Calculated properties

Formula & Symmetry & Theory & Result \\
\hline
tetragonal Ga4ZnBa2Ge3 & #115 & r2SCAN & interband ε2 (0.5 eV) 35; interband ε2 (0.75 eV) 27; interband ε2 (1 eV) 34; interband ε2 (1.25 eV) 29; interband ε2 (1.5 eV) 30; interband ε2 (2 eV) 24 \\
Pd3ZnSb8 & R-3 & r2SCAN & interband ε2 (3 eV) 18; interband ε2 (5 eV) 5.3 \\
tetragonal ordered Hf1.5Zr0.5Mn & #123 & r2SCAN & resistivity times mean free path along worst axis 31.0 ×10⁻¹⁶ Ω m² \\
NbWO5 & C2/c & r2SCAN+U shifted to the HSE06 gap & refractive index at long wavelengths 2.57; electronic permittivity 6.60; refractive index at 589 nm 2.81; birefringence at long wavelengths 0.466; birefringence at 589 nm 0.613; onset of direct absorption at 1 per μm 2.39 eV \\
orthorhombic GaCu2Ba & #59 & r2SCAN & unscreened plasma energy of free electrons 4.30 eV; least unscreened plasma energy over polarisations 2.26 eV; lowest plasmon 2.87 eV; width of clear window above plasmon 0.00 eV; plasmonic quality −ε1/ε2 at 633 nm 0.39; sunlight absorbed by an opaque piece 39 % \\
hexagonal Ag2Y2GeSi & #187 & r2SCAN & interband ε2 (3 eV) 8.7; interband ε2 (5 eV) 9.5 \\
tetragonal Rh5Hf4Y & #123 & r2SCAN & width of hyperbolic range 0.00 eV; mean interband ε2 from 800 to 2500 nm 36 \\
cubic BiKCs2F6 & #225 & r2SCAN & electrons per atom (filled shells, Cs 5p) 5.9; band centre from the valence band top (filled shells, Cs 5p) -6.69 eV; electrons per atom (filled shells, K 3p) 6.0; band centre from the valence band top (filled shells, K 3p) -10.71 eV; electrons per atom (filled shells, Bi 6s) 1.8; band centre from the valence band top (filled shells, Bi 6s) -7.08 eV \\